Computed values

Hg₄CdMg₂S₇ [R3m], +1% biaxial strain in the (0001) plane
functional: DFT (r2SCAN)
cell volume per atom: 25.2 Å³ per atom

Al₂GaIn₂P₅ [I-4m2], +2.25% shear strain between [110] and [001]
functional: DFT (PBEsol)
remark: without LO-TO splitting
top zone-centre optical mode: 434 1/cm